Relaxed structures from a DFT study of interstitial O near the interface of Al2O3 on Si(001)

They can include metastable forms and reference structures, such as a clean host or a free molecule. Learned potentials proposed many of the starting structures, and made any amorphous part.

A periodic cell (Al54H4O94Si104, charge +1, net moment 1 μB), relaxed in HSE06:
256
Lattice="10.8885 0 0 0 10.8885 0 0.0498 0.3116 31.9149" pbc="T T T"
O 1.445 4.181 0.059
O 4.049 7.066 0.105
Si 8.4 2.561 0.533
Si 0.247 5.248 0.519
Si 5.118 5.898 0.523
Si 6.029 10.399 0.485
Si 7.753 8.738 0.648
Si 10.716 0.433 0.665
Si 2.569 3.144 0.701
Si 3.051 8.219 0.703
Si 6.912 1.306 1.814
Si 1.4 6.902 1.777
Si 6.814 6.951 1.843
Si 9.573 4.143 1.883
Si 9.513 9.684 1.873
Si 1.441 1.522 1.972
Si 4.119 4.311 1.97
Si 4.332 9.645 1.976
Si 5.573 2.818 3.099
Si 0.043 8.246 3.112
Si 2.869 0.118 3.208
Si 8.214 5.57 3.168
Si 8.239 0.129 3.346
Si 0.02 2.835 3.325
Si 2.715 5.623 3.306
Si 5.556 8.248 3.368
Si 4.235 1.507 4.521
Si 6.875 4.185 4.542
Si 1.453 9.566 4.453
Si 9.576 6.939 4.556
Si 9.601 1.483 4.697
Si 1.391 4.215 4.652
Si 4.12 6.924 4.657
Si 6.909 9.627 4.687
Si 0.121 10.878 5.839
Si 2.875 2.838 5.87
Si 5.502 5.536 5.945
Si 5.524 0.145 5.968
Si 8.217 2.882 6.001
Si 0.025 5.597 5.987
Si 2.766 8.302 5.961
Si 8.266 8.279 6.012
Si 1.627 1.264 7.074
Si 6.845 1.527 7.348
Si 4.121 4.217 7.315
Si 1.39 6.973 7.333
Si 6.812 6.957 7.315
Si 4.15 9.651 7.305
Si 9.623 9.684 7.326
Si 9.444 4.367 7.37
O 0.549 2.147 7.886
Si 8.244 0.177 8.692
Si 5.472 2.892 8.699
Si 2.757 5.594 8.678
Si 8.121 5.678 8.746
Si 0.049 8.334 8.711
Si 5.482 8.315 8.687
Si 2.822 10.969 8.686
Si 10.659 3.11 8.913
Si 4.093 1.535 10.018
Si 6.854 9.704 10.026
Si 1.366 4.331 10.104
Si 6.798 4.263 10.079
Si 4.102 6.965 10.054
Si 9.535 7.031 10.06
Si 1.371 9.711 10.073
Si 9.447 1.561 10.19
Si 5.495 0.21 11.364
Si 2.708 2.871 11.387
Si 10.89 5.69 11.427
Si 2.729 8.326 11.422
Si 10.891 0.18 11.476
Si 8.077 2.906 11.521
Si 5.487 5.642 11.458
Si 8.186 8.365 11.453
Si 4.12 4.199 12.699
Si 9.5 4.33 12.727
Si 4.157 9.716 12.664
Si 1.374 1.548 12.812
Si 1.349 6.997 12.811
Si 6.874 6.994 12.85
Si 6.752 1.515 12.877
Si 9.497 9.726 12.856
Si 2.78 5.55 14.024
Si 10.808 2.968 14.07
Si 5.503 8.455 14.11
Si 2.833 11.021 14.069
Si 5.389 2.898 14.212
Si 10.848 8.323 14.198
Si 8.115 0.181 14.285
Si 8.239 5.605 14.251
Si 4.134 6.99 15.252
Si 1.411 4.207 15.369
Si 1.417 9.713 15.375
Si 9.463 1.683 15.521
Si 6.799 4.223 15.548
Si 4.062 1.493 15.58
Si 9.572 6.971 15.69
Si 6.743 9.714 15.717
Si 0.421 0.628 16.427
Si 2.116 2.3 16.591
Si 2.658 8.163 16.625
Si 5.663 5.936 16.666
Si 0.498 5.827 16.775
Si 7.955 8.13 17.039
Si 5.576 0.459 17.116
Si 7.928 2.748 17.063
O 1.549 7.045 17.119
O 6.828 6.944 17.269
O 6.946 1.405 17.51
H 0.092 0.32 17.844
H 4.88 5.398 17.792
O 3.588 8.717 17.801
O 2.17 2.371 18.243
O 0.439 5.062 18.213
O 8.508 8.782 18.391
O 8.278 3.367 18.479
O 5.184 0.387 18.739
Al 1.604 0.865 19.313
Al 1.045 3.64 19.275
O 1.478 10.047 19.273
Al 7.018 0.891 19.435
Al 3.736 8.265 19.464
O 8.773 0.614 19.613
O 2.483 4.676 19.626
O 5.433 7.614 19.614
O 0.329 2.059 19.686
O 5.393 4.716 19.825
Al 1.155 6.056 19.784
O 7.914 5.618 19.871
Al 8.64 9.637 19.948
O 2.241 7.486 19.989
Al 6.253 6.154 20.068
O 10.688 7.215 20.103
Al 7.638 3.782 20.169
O 6.576 2.309 20.316
O 6.901 10.163 20.314
Al 4.434 0.213 20.434
Al 0.853 8.795 20.358
O 2.892 1.059 20.517
Al 9.825 1.599 20.643
Al 3.897 4.433 20.598
O 0.248 4.688 20.576
Al 9.124 6.627 20.72
O 4.284 9.405 20.698
O 10.168 9.635 20.809
Al 6.025 8.714 20.983
O 8.083 8.11 21.088
O 9.068 3.128 21.169
O 4.135 3.035 21.639
O 6.113 6.624 21.802
O 5.239 0.733 21.924
O 10.623 0.928 22.043
O 3.415 5.503 22.021
Al 2.804 1.922 22.068
Al 5.855 2.502 22.075
O 6.934 4.061 22.055
O 1.38 9.21 22.112
Al 10.451 4.433 22.164
O 9.09 5.685 22.242
O 1.526 3.136 22.37
Al 10.644 10.034 22.523
O 6.224 9.142 22.741
Al 4.664 6.468 22.772
O 7.373 1.671 22.904
Al 8.213 8.444 22.896
Al 6.677 10.933 22.915
Al 8.332 3.12 22.974
Al 2.183 4.65 22.992
O 0.729 5.611 23.056
Al 7.234 5.574 23.111
O 10.003 8.303 23.184
O 8.361 10.217 23.247
O 2.168 0.901 23.33
O 3.992 7.967 23.263
O 10.077 3.159 23.447
Al 2.436 8.771 23.408
Al 0.425 1.789 23.526
O 5.305 2.73 23.968
O 5.499 5.563 23.994
Al 10.914 6.994 23.954
O 7.662 7.149 23.962
O 10.749 10.827 24.243
O 7.969 4.347 24.309
Al 4.99 9.181 24.28
O 3.001 4.132 24.44
O 5.749 10.826 24.5
O 1.478 7.843 24.574
Al 4.765 4.198 24.713
O 3.218 9.769 24.701
Al 9.138 10.479 24.837
Al 2.166 0.44 25.083
Al 5.096 1.421 25.089
O 1.059 2.047 25.301
O 10.278 6.144 25.359
Al 8.889 5.058 25.593
O 5.718 8.289 25.646
O 3.466 1.568 25.681
Al 7.407 7.677 25.654
O 8.563 9.041 25.692
Al 2.344 3.14 25.853
O 8.563 0.595 26.188
Al 2.011 8.426 26.202
O 7.741 6.094 26.44
O 1.459 10.21 26.43
O 4.516 4.337 26.486
O 5.892 2.007 26.565
O 1.869 4.883 26.594
O 9.886 4.216 26.81
O 3.483 7.427 26.755
Al 0.294 5.734 26.92
Al 3.421 5.695 27.066
Al 7.368 1.358 27.183
O 0.814 7.508 27.182
Al 5.203 8.103 27.418
Al 8.245 9.748 27.354
O 2.778 2.868 27.718
Al 4.752 2.856 27.683
O 7.269 8.278 27.665
Al 0.431 10.849 27.738
O 9.956 9.715 27.942
Al 9.69 2.967 27.988
O 7.982 2.635 28.174
Al 7.636 6.579 28.164
O 7.07 10.874 28.216
O 10.641 1.511 28.324
O 5.675 6.535 28.261
O 4.705 9.411 28.386
O 9.452 6.88 28.534
Al 10.654 8.126 28.477
O 0.529 5.22 28.681
O 4.457 1.342 28.783
Al 1.928 4.187 28.808
O 3.345 5.263 28.839
Al 2.729 1.533 28.94
O 1.82 10.935 28.927
O 5.63 3.766 28.956
Al 5.476 10.739 29.12
O 7.982 5.214 29.284
Al 5.028 5.387 29.411
Al 7.313 3.627 29.527
Al 9.831 5.396 29.611
O 9.923 3.498 29.674
O 1.674 2.697 29.86
O 0.571 8.59 29.875
Al 10.889 2.071 30.156
Al 1.425 9.935 30.366
O 5.734 10.893 30.838
O 0.432 0.433 31.027
O 5.545 5.538 31.031
O 7.564 3.158 31.153
O 10.305 5.976 31.171
H 8.236 8.66 31.19
H 3.42 2.812 31.541
O 2.623 9.587 31.507
O 9.821 1.982 31.878

A periodic cell (Al108H8O187Si208), relaxed in HSE06:
511
Lattice="10.8885 10.8885 0 -10.8885 10.8885 0 0.0498 0.3116 31.9149" pbc="T T T"
O 1.431 4.223 0.08
O -6.847 7.068 0.102
O 4.026 7.089 0.127
O 1.428 15.071 0.063
Si 0.227 5.282 0.544
Si -5.775 5.902 0.528
Si 5.097 5.918 0.539
Si -4.862 10.405 0.488
Si 6.002 10.422 0.509
Si -2.497 13.464 0.537
Si 0.235 16.145 0.522
Si -2.512 2.574 0.552
Si -0.19 0.449 0.68
Si 2.55 3.176 0.718
Si -7.845 8.224 0.7
Si 3.028 8.24 0.732
Si -3.137 8.748 0.655
Si 7.727 8.766 0.664
Si -0.18 11.337 0.675
Si 2.554 14.039 0.715
Si 1.377 6.945 1.823
Si -4.082 6.96 1.843
Si -3.984 12.208 1.812
Si 6.882 12.216 1.846
Si 1.387 17.804 1.771
Si -1.327 4.156 1.892
Si 6.792 6.973 1.851
Si -1.382 9.7 1.884
Si 9.492 9.704 1.888
Si -1.331 15.051 1.886
Si 1.428 1.539 1.977
Si 4.101 4.335 1.986
Si -6.564 9.647 1.973
Si 4.304 9.666 2.008
Si 1.424 12.425 1.99
Si 4.109 15.209 1.973
Si -5.329 13.72 3.103
Si 0.031 19.147 3.115
Si -2.685 5.582 3.18
Si 0.037 8.312 3.185
Si -8.026 11.014 3.205
Si 5.525 13.718 3.157
Si -2.693 16.48 3.174
Si 0.008 2.848 3.337
Si 2.701 5.646 3.332
Si -2.669 11.023 3.346
Si 2.843 11.032 3.254
Si -0.001 13.742 3.335
Si 2.709 16.529 3.3
Si -5.342 8.254 3.371
Si 5.538 8.266 3.387
Si 8.219 11.033 3.369
Si -9.436 9.569 4.451
Si -6.661 12.399 4.523
Si -4.038 15.099 4.543
Si -4.017 4.195 4.557
Si -1.322 6.947 4.57
Si 1.418 9.668 4.565
Si 4.159 12.426 4.605
Si 1.381 15.133 4.644
Si -1.332 17.848 4.559
Si -1.293 1.491 4.714
Si 1.383 4.224 4.667
Si -6.772 6.93 4.663
Si 4.099 6.956 4.685
Si -3.99 9.629 4.693
Si 6.883 9.646 4.712
Si -1.326 12.388 4.693
Si -10.765 10.878 5.84
Si -8.017 13.73 5.878
Si -2.677 2.893 6.018
Si -5.388 5.546 5.953
Si 0.018 5.608 6.003
Si 5.489 5.558 5.957
Si -8.127 8.308 5.965
Si -2.636 8.278 6.018
Si 2.747 8.338 5.998
Si -5.375 11.037 5.972
Si 0.072 11.014 5.973
Si 5.493 11.053 6
Si -2.699 13.782 5.984
Si 2.77 13.764 5.97
Si 0.02 16.504 5.971
Si -2.636 19.183 6.021
Si -9.263 12.154 7.079
Si 4.127 4.214 7.322
Si 6.849 6.927 7.332
Si -4.082 6.96 7.331
Si -6.747 9.66 7.314
Si -1.285 9.671 7.345
Si 1.412 12.391 7.335
Si -1.332 15.14 7.339
Si 4.128 15.118 7.329
Si 1.396 17.856 7.336
Si -1.257 20.57 7.334
Si -1.448 4.377 7.388
Si 1.39 6.974 7.353
Si 4.114 9.693 7.35
Si -4.041 12.409 7.35
Si 6.846 12.419 7.367
O 0.501 2.152 7.826
Si 2.764 5.589 8.683
Si -5.415 8.32 8.688
Si 0.049 8.336 8.725
Si 5.488 8.314 8.688
Si -8.073 10.979 8.697
Si -2.656 11.041 8.692
Si 2.754 11.037 8.717
Si 8.253 11.064 8.695
Si -5.409 13.775 8.698
Si 0.032 13.757 8.687
Si 5.469 13.782 8.71
Si -2.681 16.486 8.715
Si 2.773 16.487 8.683
Si 0.056 19.217 8.71
Si -2.769 5.684 8.756
Si -0.224 3.105 8.908
Si -4.035 9.687 10.038
Si 6.878 9.681 10.03
Si -6.78 12.415 10.027
Si 4.115 12.408 10.045
Si 1.4 15.127 10.03
Si -4.081 4.258 10.088
Si 1.381 4.309 10.103
Si 4.132 6.943 10.058
Si -6.775 6.964 10.067
Si -1.344 7.021 10.073
Si -9.507 9.701 10.08
Si 1.392 9.687 10.099
Si -1.319 12.403 10.085
Si -4.043 15.124 10.063
Si -1.324 17.879 10.05
Si -1.422 1.555 10.194
Si 2.725 2.86 11.388
Si 0.015 5.675 11.423
Si -8.148 8.32 11.421
Si 2.758 8.299 11.421
Si 8.211 8.332 11.439
Si -5.381 11.087 11.364
Si 5.521 11.074 11.366
Si 2.737 13.747 11.393
Si -2.714 13.756 11.438
Si -5.358 16.506 11.438
Si 0.042 16.511 11.368
Si 0.015 0.171 11.477
Si -5.387 5.639 11.458
Si -2.695 8.353 11.459
Si 0.025 11.04 11.48
Si 8.091 13.788 11.518
Si -1.373 4.318 12.73
Si -6.716 9.703 12.669
Si 4.181 9.693 12.669
Si -6.737 15.077 12.688
Si 4.14 15.083 12.705
Si -1.352 15.189 12.702
Si 1.393 1.535 12.819
Si 1.372 6.975 12.813
Si 9.516 9.699 12.848
Si -4.067 12.39 12.832
Si 1.397 12.418 12.816
Si 1.369 17.839 12.781
Si -3.99 17.862 12.848
Si -4.001 6.983 12.862
Si -1.375 9.707 12.862
Si 6.776 12.387 12.878
Si 2.814 5.531 14.008
Si 2.804 16.425 14.015
Si -0.063 2.959 14.062
Si -5.377 8.44 14.106
Si 5.523 8.43 14.102
Si -8.037 11.005 14.063
Si 2.854 11.001 14.061
Si -0.056 13.842 14.06
Si -2.63 5.593 14.247
Si -0.022 8.308 14.189
Si -5.447 13.77 14.167
Si 5.412 13.775 14.199
Si -2.614 16.468 14.223
Si -0.021 19.179 14.167
Si -2.75 11.058 14.278
Si 8.139 11.051 14.277
Si -6.747 6.982 15.262
Si 4.149 6.976 15.26
Si 1.433 4.202 15.361
Si -9.453 9.68 15.362
Si 1.439 9.69 15.375
Si 1.429 15.089 15.366
Si -1.403 1.668 15.52
Si -1.401 12.559 15.52
Si -4.057 15.097 15.527
Si 6.818 15.1 15.546
Si -6.793 12.378 15.554
Si 4.079 12.372 15.57
Si -1.297 6.959 15.694
Si -4.128 9.7 15.711
Si 6.763 9.694 15.712
Si -1.297 17.84 15.68
Si 0.457 0.614 16.398
Si 0.451 11.507 16.41
Si 2.149 2.295 16.561
Si 5.693 5.913 16.643
Si 2.672 8.143 16.617
Si 2.14 13.185 16.572
Si 2.665 19.032 16.62
Si -5.206 5.923 16.652
Si 0.515 5.816 16.762
Si 0.51 16.702 16.764
Si -2.923 8.12 17.027
Si 7.969 8.112 17.024
Si -2.94 13.628 17.044
Si 7.946 13.625 17.046
O 1.566 7.028 17.147
Si -5.295 11.336 17.088
Si 5.591 11.331 17.091
O 1.56 17.917 17.151
O -4.049 6.932 17.283
O -4.043 17.811 17.282
O -3.925 12.283 17.505
O 6.961 12.28 17.506
H 0.148 0.321 17.826
H 4.916 5.354 17.766
O -7.306 8.718 17.804
O 3.588 8.716 17.802
H 0.136 11.214 17.836
H 4.899 16.269 17.778
O 2.175 2.364 18.222
O 0.439 5.052 18.209
O 2.173 13.256 18.233
O 0.434 15.941 18.212
O -2.379 8.771 18.393
O 8.515 8.763 18.39
O -2.606 3.35 18.475
O -2.611 14.243 18.474
O -5.69 11.272 18.723
O 5.198 11.27 18.726
Al 1.063 3.631 19.249
O -9.408 10.039 19.288
O 1.483 10.039 19.288
Al -9.28 11.747 19.283
Al 1.606 11.748 19.288
Al 1.059 14.521 19.254
Al -3.864 11.782 19.405
Al 7.024 11.78 19.407
Al -7.162 8.268 19.459
Al 3.728 8.267 19.459
O 2.499 4.67 19.606
O -5.465 7.61 19.623
O 5.425 7.609 19.621
O -2.108 11.499 19.607
O 8.781 11.498 19.605
O 2.496 15.561 19.61
O 0.343 2.056 19.684
O 0.341 12.945 19.689
Al 1.158 6.048 19.757
O -5.477 15.59 19.83
O 5.408 15.592 19.831
Al 1.157 16.938 19.758
O -2.972 5.613 19.864
Al -2.246 9.638 19.935
Al 8.644 9.635 19.932
O -2.972 16.501 19.866
O 2.241 7.478 20
O 2.241 18.367 20.003
Al -3.253 3.776 20.147
Al -4.633 6.152 20.054
O -0.2 7.204 20.098
Al -3.258 14.665 20.147
Al -4.632 17.041 20.053
O -0.201 18.094 20.1
O -3.983 10.171 20.315
O 6.908 10.167 20.311
O -4.31 13.186 20.314
O 6.581 13.187 20.313
Al 0.852 8.783 20.356
Al -6.443 11.106 20.407
Al 4.443 11.104 20.409
Al 0.851 19.672 20.357
O -7.988 11.948 20.494
O 2.899 11.947 20.498
Al -1.056 1.599 20.628
Al 3.904 4.425 20.585
O 0.277 4.675 20.576
Al -1.059 12.489 20.632
Al 3.902 15.315 20.586
O 0.273 15.566 20.578
Al -1.77 6.632 20.705
O -6.604 9.412 20.689
O 4.285 9.41 20.689
Al -1.769 17.519 20.706
O -0.725 9.623 20.811
O -0.726 20.512 20.812
Al -4.867 8.724 20.968
Al 6.023 8.722 20.967
O -2.813 8.107 21.084
O -2.813 18.994 21.084
O -1.819 3.129 21.159
O -1.823 14.018 21.16
O -6.751 13.92 21.635
O 4.138 13.92 21.635
O -4.77 6.603 21.801
O 6.117 6.603 21.799
O -5.659 11.62 21.92
O 5.232 11.62 21.917
O -0.274 0.925 22.041
O 3.415 5.491 22.015
O -0.276 11.813 22.042
O 3.414 16.381 22.017
Al -0.449 4.436 22.144
O 1.375 9.199 22.114
Al -8.07 12.787 22.055
Al 2.818 12.79 22.056
Al -5.033 13.385 22.065
Al 5.857 13.385 22.063
O -3.956 14.94 22.056
O 6.935 14.94 22.055
Al -0.45 15.326 22.147
O 1.374 20.09 22.115
O -1.799 5.689 22.231
O -1.801 16.578 22.233
O 1.538 3.108 22.384
O 1.537 13.999 22.382
Al -0.244 10.029 22.519
Al -0.246 20.919 22.519
O -4.671 9.136 22.733
O 6.217 9.136 22.732
Al 4.663 6.46 22.76
Al 4.663 17.35 22.761
Al -2.68 8.439 22.887
Al 8.208 8.439 22.887
Al -4.219 10.928 22.905
Al 6.67 10.928 22.905
O -3.521 12.555 22.906
O 7.369 12.554 22.904
Al -2.557 3.116 22.964
Al 2.179 4.637 22.981
Al -2.559 14.004 22.964
Al 2.179 15.527 22.982
Al -3.66 5.571 23.099
O 0.726 5.598 23.054
Al -3.66 16.459 23.099
O 0.725 16.488 23.056
O -0.891 8.297 23.184
O -0.892 19.187 23.184
O -6.901 7.962 23.257
O 3.988 7.96 23.258
O -2.538 10.211 23.251
O 8.35 10.211 23.252
O -8.713 11.766 23.321
O 2.174 11.769 23.319
O -0.812 3.164 23.433
Al -8.458 8.761 23.406
Al 2.431 8.759 23.405
O -0.812 14.051 23.434
Al 0.435 1.802 23.502
Al 0.436 12.691 23.501
Al 0.021 6.985 23.945
Al 0.021 17.875 23.946
O -3.229 7.145 23.958
O -5.591 13.616 23.97
O 5.3 13.615 23.968
O -5.395 16.451 23.994
O 5.494 16.451 23.993
O -3.232 18.034 23.957
O -0.136 10.813 24.241
O -0.14 21.705 24.242
O -2.92 4.346 24.304
Al -5.904 9.172 24.274
Al 4.984 9.173 24.273
O -2.921 15.235 24.304
O 2.994 4.139 24.443
O 2.996 15.025 24.441
O -5.155 10.822 24.492
O 5.735 10.821 24.491
O 1.473 7.83 24.571
O 1.473 18.72 24.571
O -7.685 9.746 24.719
O 3.205 9.749 24.713
Al -6.13 15.087 24.709
Al 4.76 15.086 24.707
Al -1.749 10.473 24.834
Al 9.136 10.472 24.836
Al -8.74 11.323 25.076
Al 2.15 11.321 25.074
Al -5.804 12.305 25.086
Al 5.088 12.305 25.086
O 1.054 2.049 25.285
O 1.055 12.936 25.284
O -0.614 6.141 25.357
O -0.616 17.033 25.357
Al -2.003 5.057 25.589
Al -3.483 7.675 25.647
Al 7.403 7.676 25.646
O -5.171 8.287 25.643
O 5.714 8.289 25.645
Al -2.004 15.947 25.588
O -2.327 9.037 25.694
O 8.56 9.036 25.695
O -7.435 12.45 25.677
O 3.456 12.448 25.674
Al 2.34 3.136 25.847
Al 2.341 14.022 25.845
Al 2.01 8.43 26.193
O -2.335 11.479 26.183
O 8.549 11.474 26.19
Al 2.014 19.323 26.191
O -3.149 6.095 26.44
O -9.44 10.217 26.435
O 1.451 10.213 26.435
O -3.152 16.984 26.437
O -6.375 15.224 26.485
O 4.515 15.225 26.482
O 1.864 4.879 26.604
O -5.009 12.889 26.566
O 5.883 12.889 26.566
O 1.865 15.768 26.6
O -1.009 4.216 26.81
O 3.479 7.428 26.756
O -1.008 15.104 26.806
O 3.481 18.315 26.752
Al 0.288 5.737 26.919
Al 0.29 16.629 26.917
Al 3.421 5.696 27.065
Al 3.42 16.583 27.061
O 0.809 7.511 27.177
Al -3.527 12.246 27.179
Al 7.361 12.246 27.189
O 0.814 18.404 27.178
Al -5.687 8.104 27.415
Al 5.202 8.107 27.42
Al -2.65 9.749 27.352
Al 8.237 9.75 27.353
O -3.627 8.28 27.665
O 7.259 8.281 27.667
Al -10.466 10.855 27.745
Al 0.427 10.85 27.746
Al -6.142 13.747 27.686
Al 4.749 13.747 27.683
O -8.115 13.755 27.716
O 2.777 13.755 27.711
O -0.94 9.719 27.942
O -0.941 20.608 27.941
Al -1.207 2.976 27.997
Al -1.205 13.857 27.985
Al -3.257 6.583 28.165
O -3.823 10.876 28.215
O 7.065 10.876 28.227
O -2.915 13.527 28.168
O 7.973 13.527 28.177
Al -3.259 17.472 28.161
O -0.26 1.517 28.329
O -5.218 6.536 28.259
O 5.668 6.535 28.26
O -0.256 12.401 28.325
O -6.187 9.417 28.377
O 4.705 9.415 28.391
O -1.443 6.888 28.538
Al -0.237 8.131 28.473
O -1.441 17.773 28.527
Al -0.238 19.02 28.472
O 0.518 5.228 28.683
O 0.521 16.117 28.678
Al 1.918 4.194 28.797
O 3.339 5.265 28.837
O -6.439 12.235 28.788
O 4.452 12.235 28.787
Al 1.92 15.082 28.792
O 3.341 16.154 28.834
O -9.078 10.945 28.934
O 1.817 10.942 28.933
Al -8.167 12.429 28.948
Al 2.724 12.429 28.944
O -5.264 14.66 28.959
O 5.625 14.659 28.955
Al -5.418 10.74 29.122
Al 5.47 10.742 29.135
O -2.911 5.219 29.286
O -2.913 16.108 29.281
Al 5.019 5.393 29.418
Al 5.021 16.28 29.413
Al -3.579 14.52 29.525
Al 7.306 14.521 29.535
Al -1.062 5.408 29.623
Al -1.063 16.29 29.609
O -0.976 3.508 29.681
O -0.975 14.394 29.667
O 1.663 13.597 29.849
O 1.661 2.71 29.858
O 0.573 8.603 29.865
O 0.56 19.493 29.871
Al -0.012 2.082 30.169
Al -0.009 12.971 30.164
Al -9.478 9.946 30.375
Al 1.417 9.947 30.377
O -5.156 10.891 30.836
O 5.713 10.905 30.854
O -10.469 11.334 31.038
O 0.424 11.335 31.032
O 5.539 16.432 31.031
O -5.369 16.451 31.04
O -3.33 14.054 31.15
O -0.592 5.998 31.179
H -2.655 8.676 31.194
H 8.202 8.698 31.199
O 7.549 14.051 31.16
O -0.591 16.87 31.167
O -8.266 9.591 31.497
O 2.605 9.602 31.525
H -7.494 13.743 31.546
H 3.393 13.699 31.55
O -1.09 1.991 31.887
O -1.071 12.888 31.877
